SbAsS$_{3}$(101) surface in Pnma; r2SCAN+rVV10; γ$_{surf}$: 0.25 J m⁻²
Sc$_{3}$TiO$_{6}$(11$\bar{2}$3) surface in R$\bar{3}$; r2SCAN (remark: may be polar); γ$_{surf}$: 1.38 J m⁻²
Ge$_{3}$Te$_{2}$Se(10$\bar{1}$2) surface in P$\bar{3}$m1; r2SCAN+rVV10; γ$_{surf}$: 0.33 J m⁻²
Fe4AlGe in P3m1, (0001) surface; r2SCAN; γ$_{surf}$: 1.49 J m⁻²
MnFeAl(102) surface in P4/nmm; r2SCAN; γ$_{surf}$: 1.83 J m⁻²
A15 Nb$_{3}$Ir(111) surface; r2SCAN; γ$_{surf}$: 2.86 J m⁻²
ThRuSi2 in P21/m, (102) surface; r2SCAN; γ$_{surf}$: 1.66 J m⁻²
Ti$_{6}$PtSb(210) surface in Pm$\bar{3}$; r2SCAN; γ$_{surf}$: 2.01 J m⁻²
LiAlGeS4 in I-4, (112) surface; r2SCAN; γ$_{surf}$: 0.69 J m⁻²
PdSe$_{6}$I$_{2}$($\bar{1}$12) surface in P$\bar{1}$; r2SCAN+rVV10; γ$_{surf}$: 0.33 J m⁻²
NdMg$_{2}$RuO$_{6}$(11$\bar{3}$) surface in Pc; r2SCAN; γ$_{surf}$: 1.47 J m⁻²
Li$_{3}$Ni$_{4}$SbO$_{8}$(100) surface in I4/mmm; r2SCAN; γ$_{surf}$: 1.40 J m⁻²
NiOsO$_{4}$(010) surface in Cmmm; r2SCAN; γ$_{surf}$: 0.70 J m⁻²
Ra$_{2}$GaSbS$_{5}$(210) surface in Pnma; r2SCAN+rVV10; γ$_{surf}$: 0.43 J m⁻²
KI in Fm-3m, (311) surface; r2SCAN; γ$_{surf}$: 0.21 J m⁻²; vs experimental value: KI (Fm-3m): surface energy 0.139 J/m² ((001) face, extrapolated to 0 K, cleavage or contact angle)
spinel CdAl$_{2}$O$_{4}$(331) surface; r2SCAN (remark: may be polar); γ$_{surf}$: 1.62 J m⁻²
MgTaN$_{2}$(001) surface in I4$_{1}$/amd; r2SCAN; γ$_{surf}$: 1.34 J m⁻²
Mg$_{2}$CdTe$_{3}$(13$\bar{3}$) surface in Cc; r2SCAN; γ$_{surf}$: 0.35 J m⁻²
half-Heusler ScNiBi in F-43m, (111) surface, no spin; r2SCAN (remark: may be polar); γ$_{surf}$: 1.53 J m⁻²
Ca3SbN in Pm-3m, (100) surface; r2SCAN+rVV10 (remark: may be polar); γ$_{surf}$: 1.16 J m⁻²
Pt$_{2}$HfSi(112) surface in Cmcm; r2SCAN; γ$_{surf}$: 1.66 J m⁻²
CrN$_{2}$(10$\bar{1}$1) surface in P6$_{3}$/mmc, spin-paired calculation; r2SCAN (remark: may be polar); γ$_{surf}$: 2.79 J m⁻²
zinc-blende MgSe in F-43m, (211) surface; r2SCAN; γ$_{surf}$: 0.71 J m⁻²
Ti$_{2}$Al(0001) surface in P6$_{3}$/mmc; r2SCAN; γ$_{surf}$: 2.22 J m⁻²
SrDy$_{2}$O$_{4}$(302) surface in Pnma; r2SCAN; γ$_{surf}$: 1.26 J m⁻²
perovskite SrBiO$_{3}$(10$\bar{1}$) surface; r2SCAN; γ$_{surf}$: 0.73 J m⁻²
MoCoAs(100) surface in Pnma; r2SCAN; γ$_{surf}$: 1.62 J m⁻²
Sr$_{2}$Rh$_{5}$B$_{4}$(021) surface in Fmmm; r2SCAN; γ$_{surf}$: 1.66 J m⁻²
La$_{2}$GdO$_{3}$(001) surface in Immm; r2SCAN; γ$_{surf}$: 0.80 J m⁻²
RuSn(100) surface in P2$_{1}$3; r2SCAN; γ$_{surf}$: 1.39 J m⁻²
MgHfO$_{3}$(11$\bar{2}$6) surface in R3c; r2SCAN; γ$_{surf}$: 1.89 J m⁻²
MnAlB(111) surface in C2/m; r2SCAN; γ$_{surf}$: 1.69 J m⁻²